{"compound": "Si8C7Ge", "space_group": "F-43m, cubic", "system": "P_{C} (site 2 of 2), 1/28 substitution", "method": "PBEsol", "remark": "doubtful", "substitution energy [eV]": 0.5}
{"compound": "ordered Hf0.25Zr0.5Ti0.25Te2", "space_group": "P2/m, monoclinic", "system": "Br_{Te} (next to 1 Ti and 2 Zr), 1/16 substitution", "method": "MACE-MPA-0 (machine-learned potential)", "remark": "doubtful: it includes the strain energy of another functional's geometry", "substitution energy [eV]": -0.8}
{"compound": "FeCo4Ga3", "space_group": "R-3m, rhombohedral", "system": "Ni_{Co} (8-fold site), 1/16 substitution", "method": "PET-OMat-S (machine-learned potential)", "substitution energy [eV]": 0.0}
{"compound": "Zn2OSe", "space_group": "I-42d", "system": "As substituting for Se, 1 in 8", "method": "HSE06", "remark": "doubtful: it includes the strain energy of another functional's geometry", "substitution energy [eV]": 2.3}
{"compound": "HfTiSb", "space_group": "P4/nmm, tetragonal", "system": "Bi_{Sb}, 1/8 substitution", "method": "TM", "remark": "doubtful: it includes the strain energy of another functional's geometry", "substitution energy [eV]": 1.2}
{"compound": "MgZn7S7Te", "space_group": "P1", "system": "In substituting for Zn (site 3 of 7), 1 in 14", "method": "r2SCAN", "substitution energy [eV]": 2.0}
{"compound": "YCuSnS3", "space_group": "Ama2", "system": "Cd substituting for Cu, 1 in 6", "method": "SevenNet-l3i5 (machine-learned potential)", "substitution energy [eV]": 0.2}
{"compound": "Hg6SeTe5", "space_group": "P2, monoclinic", "system": "I_{Te} (site 1 of 3), 1/10 substitution", "method": "PET-OMAD-S (machine-learned potential)", "substitution energy [eV]": -0.4}
{"compound": "CsNa2As", "space_group": "Pmmn, orthorhombic", "system": "Cd_{Na}, 1/16 substitution", "method": "PET-OMat-S (machine-learned potential)", "substitution energy [eV]": 0.3}
{"compound": "Sc4C3", "space_group": "I-43d, cubic", "system": "Ti_{Sc}, 1/32 substitution", "method": "MACE-MPA-0 (machine-learned potential)", "substitution energy [eV]": -0.3}
{"compound": "Mg2YBiO6", "space_group": "R3, rhombohedral", "system": "Sb_{Bi}, 1/4 substitution", "method": "r2SCAN", "remark": "doubtful", "substitution energy [eV]": -2.5}
{"compound": "UB2", "space_group": "P6/mmm", "system": "Nb substituting for U, 1 in 12", "method": "PET-OMat-S (machine-learned potential)", "substitution energy [eV]": 0.6}